Simulation summary

compound  space group  system  method  result
Ti3Ru3IrPt2Sn3  Imm2  +2.25% uniaxial strain along [100]  r2SCAN  unit-cell edge length a 4.248 Å; b-axis lattice constant 12.30 Å; unit cell dimension c 7.300 Å; mass per unit volume 12.06 g/cm³; mean nearest-neighbour (NN) spacing 2.722 Å; minimum first-shell coordination distance d_min of Ti 2.698 Å
orthorhombic O5 Si1 Y2  Pnma  -  PBEsol  hole effective mass mh* harmonically averaged over directions 1.911 mₑ
hexagonal C2 Hf1 Zr1  P63/mmc  -  r2SCAN  mean density of states in a window of roughly ±0.4 eV centred on EF 0.166 states/eV per atom
rhombohedral Na1 O2 Yb1  R-3m  -  r²SCAN+rVV10  mean atomic volume 12.8 Å³ per atom